Formula	System	Method	Remark	Core-level Zr 3d5/2 binding energy (from the vacuum level of the adsorbate-free surface, calibrated to one measured line) [eV]
hydroxylated monoclinic ZrO2(-111), with 4.5 bridging OH per nm²	surface Zr atom (bonded to 6 O, and to Cl of the adsorbate; 1.6 Å below the adsorbate-free surface's top heavy atom) beside intact adsorbed SiMe3Cl, coverage 0.75 per nm²	HSE06 ΔSCF on r2SCAN+rVV10 geometries	its lab check passed, but had no case like this; its calibration, in a metal, may not carry over; at best metastable, as a reacted form is lower; less sure for a transition metal in a compound	185.93